First-principles data

KLiCu2Te2 [P-3m1, no. 164] by WC => hole mass (harmonic mean over directions) 0.249 m_e